{"compound": "cubic AuAl2 (purple plague)", "space_group": "Fm-3m, no. 225", "system": "Hf_Al, element-rich limits at μ_i = μ_i(pure element) or where a vacancy formation energy reaches zero, other compounds neglected", "method": "r²SCAN", "remark": "not checked against measurements", "Hf impurity formation energy in the Au-rich limit, referenced to bulk Hf [eV]": -0.07, "Hf impurity formation energy in the Al-rich limit, referenced to bulk Hf [eV]": 0.65}
{"compound": "Ti2N", "space_group": "P42/mnm", "system": "Bi on N's site, rich limits set by the pure elements or spontaneous vacancies, ignoring other compounds", "method": "r²SCAN", "remark": "not checked against measurements", "Bi impurity formation energy in the Ti-rich limit, referenced to bulk Bi [eV]": 6.64, "Bi impurity formation energy in the N-rich limit, referenced to bulk Bi [eV]": 11.05}
{"compound": "hexagonal TaSi2 (tantalum disilicide)", "space_group": "P6222, no. 180", "system": "V_Ta–Cl complex, Cl with 5 Si and 1 Ta neighbors, including Ta vacancy formation, chemical potentials from gaseous Cl2 for Cl and the pure element for Ta", "method": "PBEsol on rescaled r²SCAN geometries", "remark": "not checked against measurements", "solution energy without ZPE correction [eV]": 5.30, "solution energy including r2SCAN zero-point energy [eV]": 5.33}
{"compound": "orthorhombic TiSi2 (titanium disilicide)", "space_group": "Fddd, no. 70", "system": "Y_Ti, element-rich limits at μ_i = μ_i(pure element) or where a vacancy formation energy reaches zero, other compounds neglected", "method": "RPBE on r²SCAN geometries", "remark": "not checked against measurements", "Y impurity formation energy in the Ti-rich limit, referenced to bulk Y [eV]": 2.03, "Y impurity formation energy in the Si-rich limit, referenced to bulk Y [eV]": 0.48}
{"compound": "trigonal Ta2C (tantalum hemicarbide)", "space_group": "P-3m1, no. 164", "system": "F_i, ground-state site, F–Ta coordination number 4, fluorine uptake from HF with H2 evolution", "method": "PBEsol on rescaled r²SCAN geometries", "remark": "not checked against measurements", "solution energy without ZPE correction [eV]": 1.95, "solution energy including r2SCAN zero-point energy [eV]": 1.94}
{"compound": "tetragonal NbAl3 (niobium trialuminide)", "space_group": "I4/mmm, no. 139", "system": "Re_Nb", "method": "RPBE on r²SCAN geometries", "remark": "not checked against measurements", "solution energy of Re relative to bulk Re and bulk Nb [eV]": 1.24}
{"compound": "Ta2AlC", "space_group": "P63/mmc", "system": "interstitial B, most stable site, B takes a site of C and pushes that atom out, B next to 6 Ta, host C displaced off the lattice sites, B taken from α-rhombohedral B", "method": "r²SCAN", "remark": "not checked against measurements; the lowest interstitial has a host atom off its site, which may take a high barrier to reach; in the undisturbed crystal it would dissolve less, bind to vacancies more strongly and perhaps move faster", "solution energy without ZPE correction [eV]": 0.93}
{"compound": "ZrB2", "space_group": "P6/mmm", "system": "Na on Zr's site", "method": "PBEsol on r²SCAN geometries", "remark": "not checked against measurements; may not be converged with the cell's size", "solution energy of Na relative to bulk Na and bulk Zr [eV]": 4.60}
{"compound": "Ti3SiC2", "space_group": "P63/mmc", "system": "Cd on Si's site", "method": "r²SCAN", "remark": "not checked against measurements", "solution energy of Cd relative to bulk Cd and bulk Si [eV]": 1.35}
{"compound": "hexagonal NbSi2 (niobium disilicide)", "space_group": "P6222, no. 180", "system": "Ag_i", "method": "r²SCAN", "remark": "not checked against measurements", "dissolution energy of Ag, referenced to bulk Ag [eV]": 4.96}
{"compound": "Co interstitial in a-GeO2", "system": "charge q = +3, E_F − E_VBM = E_g/2, mean of the per-cell minimum-energy sites", "method": "r²SCAN", "remark": "not checked against measurements; a learned potential made the glass", "dissolution energy relative to bulk Co [eV]": 2.60, "solution energy (atomic Co reference) [eV]": -2.03}
{"compound": "TaN", "space_group": "P-6m2", "system": "V on Ta's site", "method": "r²SCAN", "remark": "not checked against measurements", "solution energy of V relative to bulk V and bulk Ta [eV]": 0.23}
{"compound": "MoC", "space_group": "P-6m2", "system": "interstitial W", "method": "r²SCAN", "remark": "not checked against measurements; it pushes an atom of Mo off its site", "dissolution energy of W, referenced to bulk W [eV]": 9.05}
{"compound": "cubic ScAl", "space_group": "Pm-3m, no. 221", "system": "Y_Sc, element-rich limits at μ_i = μ_i(pure element) or where a vacancy formation energy reaches zero, other compounds neglected", "method": "r²SCAN", "remark": "not checked against measurements", "Y impurity formation energy in the Sc-rich limit, referenced to bulk Y [eV]": 0.26, "Y impurity formation energy in the Al-rich limit, referenced to bulk Y [eV]": -0.72}
{"compound": "cubic TiC (titanium carbide)", "space_group": "Fm-3m, no. 225", "system": "Pd_C, element-rich limits at μ_i = μ_i(pure element) or where a vacancy formation energy reaches zero, other compounds neglected", "method": "PBEsol on r²SCAN geometries", "remark": "not checked against measurements", "Pd impurity formation energy in the Ti-rich limit, referenced to bulk Pd [eV]": 3.84, "Pd impurity formation energy in the C-rich limit, referenced to bulk Pd [eV]": 4.51}
{"compound": "Ir interstitial in a-Ta2O5", "system": "charge q = +1, E_F − E_VBM = E_g/2, mean of the per-cell minimum-energy sites", "method": "PBEsol on r²SCAN geometries", "remark": "not checked against measurements; a learned potential made the glass", "dissolution energy relative to bulk Ir [eV]": 2.35, "solution energy (atomic Ir reference) [eV]": -6.02}
{"compound": "Re", "space_group": "P63/mmc", "system": "In on Re's site", "method": "optB86b-vdW on r²SCAN geometries", "remark": "not checked against measurements", "dissolution energy of In, referenced to bulk In [eV]": 1.73}
{"compound": "cubic PtAl2 (platinum dialuminide)", "space_group": "Fm-3m, no. 225", "system": "Sn_Al, element-rich limits at μ_i = μ_i(pure element) or where a vacancy formation energy reaches zero, other compounds neglected", "method": "RPBE on r²SCAN geometries", "remark": "not checked against measurements", "Sn impurity formation energy in the Pt-rich limit, referenced to bulk Sn [eV]": -0.53, "Sn impurity formation energy in the Al-rich limit, referenced to bulk Sn [eV]": 0.79}